DFT results

- Ni6InTe2 [I4mm]: r2SCAN shear modulus 52.5 GPa, Young's modulus 137 GPa, Poisson ratio 0.31, density 8.81 g/cm³, hydrostatic bulk modulus 119 GPa, universal anisotropy index 0.23
- EuYbPd2Pb4 [Amm2]: r2SCAN mean Bader charge (Eu) 1.28 e, mean Bader charge (Yb) 1.36 e, mean Bader charge (Pd) -0.78 e, mean Bader charge (Pb) -0.27 e
- Hf6AlN [R-3]: r2SCAN bulk modulus 131 GPa
- InMo3Se3 [P63/m]: r²SCAN+rVV10 states at the Fermi level per eV per atom of its element (In 5s) 0.00, states at the Fermi level per eV per atom of its element (In 5p) 0.005, states at the Fermi level per eV per atom of its element (Mo 4d) 0.029, states at the Fermi level per eV per atom of its element (Se 4p) 0.004
- Ca2PtAl3 [P63/mmc]: r2SCAN nearest neighbours (Pt–Al) 2.69 Å, nearest neighbours (Ca–Al) 3.15 Å
- Pd8Au2P [Immm]: r2SCAN width of hyperbolic range 0.00 eV, mean interband ε2 from 800 to 2500 nm 46
- Cs2K2CdAs2 [R-3m]: HSE06 calculated band gap 1.2 eV
- CuVS3 [Pnma]: r2SCAN electron effective mass 1.80 electron masses
- lutetium tantalate [P21/c]: r2SCAN (remark: elastically unstable) elastic constant (C44) 89.9 GPa, elastic constant (C55) 74.6 GPa, elastic constant (C66) -5.0 GPa, elastic constant (C15) 33.1 GPa, elastic constant (C25) 35.5 GPa, elastic constant (C35) 9.1 GPa
- cubic dicalcium stannide: r2SCAN mean Bader basin volume (Ca) 18.0 Å³, mean Bader basin volume (Sn) 71.4 Å³
- Ba3In2As4 [Pnnm]: r²SCAN+rVV10 electron density of states mass 0.13 m_e, effective density of conduction states at 300 K 1.2e+18 per cm³, distance to the next conduction band 0.24 eV, hole mass 0.39 m_e, hole density of states mass 0.88 m_e, effective density of valence states at 300 K 2.1e+19 per cm³
- Rb3Sr2BiO6 [C2/m]: r2SCAN electron effective mass 0.55 electron masses
- YBrCl2 [C2/m]: r²SCAN+SOC valence spin splitting 0.00 meV, valence spin splitting coefficient α 0.00 eV Å, conduction spin splitting 0.00 meV, conduction spin splitting coefficient α 0.00 eV Å
- NaPb2InCl8 [P2/m]: r²SCAN+rVV10 electron effective mass 1.60 electron masses
- Mg3Rh3CuGa2 [P-62m]: r2SCAN formation energy -0.5 eV per atom
- Ta13Mo3 [Amm2]: r2SCAN plasma frequency 6.80 eV, rms Fermi velocity 5.37 ×10⁵ m/s, resistivity times mean free path 6.09 ×10⁻¹⁶ Ω m², lowest plasma frequency 6.68 eV, highest plasma frequency 6.93 eV, resistivity times mean free path along best axis 5.83 ×10⁻¹⁶ Ω m²
- Sc2Au4ZnSn [R-3m]: r2SCAN mean Bader basin volume (Sc) 10.6 Å³, mean Bader basin volume (Au) 23.3 Å³, mean Bader basin volume (Zn) 12.6 Å³, mean Bader basin volume (Sn) 20.6 Å³
- NiAlTeO6 [P42nm]: r²SCAN+U mean Bader charge (Ni) 1.54 e, mean Bader charge (Al) 2.60 e, mean Bader charge (Te) 3.47 e, mean Bader charge (O) -1.27 e
- RbPt2S3 [P-3m1]: r²SCAN+rVV10 cohesive energy with spin-orbit coupling 4.30 eV/atom
- Mg3Ni7B2 [R-3m]: r2SCAN absorption of a small sphere in water (400 to 700 nm) 21 μm²/μm³, absorption of a small sphere in water (700 to 1350 nm) 4.3 μm²/μm³
- BaPt2S4 [P21/m]: r²SCAN+SOC valence spin splitting 0.00 meV, valence spin splitting coefficient α 0.00 eV Å, conduction spin splitting 0.00 meV, conduction spin splitting coefficient α 0.00 eV Å
- Hf3FeAl3Si2 [P-62m]: r2SCAN states at the Fermi level per eV per atom of its element (Hf 5d) 0.94, states at the Fermi level per eV per atom of its element (Fe 3d) 0.89, states at the Fermi level per eV per atom of its element (Al 3p) 0.17, states at the Fermi level per eV per atom of its element (Si 3p) 0.094
- K2ZnSnO4 [I-4]: r2SCAN formation energy -1.7 eV per atom
- Ca2ZnOsO6 [P21/c]: r2SCAN cohesive energy with spin-orbit coupling 5.21 eV/atom